DFT results

With MACE-MPA-0 (machine-learned potential), we obtain for CuWTa$_2$ (P4/mmm) (remark: without LO-TO splitting) an ω$_{max}$(Γ) of 164 cm-1.